DFT results

Task: estimate the PBEsol result for RuCo4Ag3 (P1).
Answer: volume 13 Å³ per atom

Task: estimate the HSE06 result for GeSi4C4Sn (I-4).
Answer: lattice constant a 7.411 Å and lattice constant c 4.748 Å